Computed values

Task: estimate the r2SCAN meta-GGA result for CuHgBeAlTe4 [Pc].
Answer: atomic volume 27.8 Å³/atom

Task: estimate the r2SCAN meta-GGA result for the (11-23) surface of Ta7O13N3 [R3m].
Answer: surface energy γ 0.59 J/m2

Task: estimate the r²SCAN+rVV10 result for a (001)-oriented monoclinic Li$_{2}$(NH$_{3}$)$_{2}$Te surface [No. 12] (atoms: as cut).
Answer: semi-local DFT ionization potential (IP) 2.95 eV and electron affinity (semilocal DFT) 0.32 eV

Q: What does r2SCAN meta-GGA give for a (101)-oriented surface of orthorhombic scandium germanide (Sc$_{5}$Ge$_{4}$) [No. 62]?
A: The work function is 4.14 eV.